Simulation summary

We ran r2SCAN on rhombohedral Zr4MoC5 in No. 166 and found that its real dielectric function ε1(633 nm) is 3.3 and its imaginary relative permittivity (2nk) at 633 nm is 13.
When monoclinic Ta3Mo in No. 11 is calculated with r2SCAN, the real dielectric function ε1(633 nm) is -0.30 and the imaginary relative permittivity (2nk) at 633 nm is 19.